{"formula": "tungsten silicide (WSi2)", "case": "(5 4 -3) surface, C11b structure, unreconstructed, vicinal to (110)", "xc": "GGA-PBEsol", "remark": "not checked against measurements", "work function Φ [eV]": 4.37}
{"formula": "Ir", "sg": "Fm-3m", "case": "cleavage through a sheet of Cr on Ir sites in the (111) plane, chromium sheet concentration 3.91/nm², equivalent to 1 in every 4 primitive planar cells, neutral supercell, split at an interlayer distance of 2.22 Å and then relaxed, Cr on the exposed face", "xc": "r²SCAN", "remark": "r2SCAN probably overstates the clean faces' magnetism", "work function Φ (of the face with Cr) [eV]": 5.31}
{"formula": "Mo", "sg": "Im-3m", "case": "cleavage through a sheet of P on Mo sites in the (100) plane, phosphorus sheet concentration 2.52/nm², equivalent to 1 in every 4 primitive planar cells, neutral supercell, split at an interlayer distance of 1.58 Å and then relaxed, P on the exposed face", "xc": "r²SCAN", "remark": "r2SCAN probably overstates the clean faces' magnetism", "work function Φ (of the face with P) [eV]": 3.53}
{"formula": "molybdenum silicide (MoSi2)", "sg": "I4/mmm", "case": "cleavage through a sheet of Ir on Mo sites in the (001) plane, C11b-type structure, Ir coverage 2.44 nm⁻² (1 per 4 in-plane primitive cells), neutral supercell, cut across a 1.33 Å interplanar gap, both faces Si-terminated, Ir on the post-cleavage relaxed surface", "xc": "r²SCAN", "work function Φ (of the face with Ir) [eV]": 5.08}